Crystal	System	Functional	a_iso(¹¹B) [MHz]	b(¹¹B) (A∥ = a + 2b) [MHz]	CQ(¹¹B) [MHz]	Voronoi atomic spin population ρ [electrons]
h-boron nitride	complex of antisite B on the N sublattice and O replacing N (B_N–O_N), at the measured lattice, charge 0, spin 1/2, about C1 symmetry, nucleus: B with 3 B at 1.55 to 1.58 Å, part of the defect and with the most spin	PBEsol on HSE06 geometries	34.3	21.9	4.54	0.389